Computed values

crystal	symmetry	case	method	remark	top zone-centre optical mode [cm^-1]
Y-Ga compound YGa2	P6/mmm, no. 191	(11-20) plane strained biaxially by -1.5%	DFT-PBEsol	without LO-TO splitting	284
Mo-W-Al compound MoWAl6	P4/mmm, no. 123	-	DFT-PBEsol	without LO-TO splitting	383
BeZn2S3	P3m1	-	PET-OMat-S+D3(BJ) (machine-learned potential)	without LO-TO splitting	596
AlB2P2As	I-4m2, no. 119	-	DFT-PBEsol	without LO-TO splitting	694